Q: What does HSE06 hybrid DFT give for O-vacancy defect near the interface of an amorphous HfO<sub>2</sub> film on amorphous In<sub>3</sub>GaZn<sub>2</sub>O<sub>8</sub> (interface 1, depth 2.9 Å into a-In<sub>3</sub>GaZn<sub>2</sub>O<sub>8</sub>, CN(Ga) = 2, CN(In) = 2) (remark: one site in one model; one charge is only metastable; the glass itself may hold the carrier; includes a wider rearrangement of the stack; not converged with the cell's size; a charge may be bound only by the small cell; a lower structure may be missing; this method missed its lab check; includes rebonding)?
A: The unrelaxed trap level (+1 → +2, initial-state geometry) above the valence band top of amorphous In<sub>3</sub>GaZn<sub>2</sub>O<sub>8</sub> is 1.57 eV, the E(q = +2, geometry of q = +1) − E(q = +2, relaxed geometry) is 1.31 eV and the configuration coordinate displacement ΔQ for the +2/+1 transition is 21.3 amu^½ Å.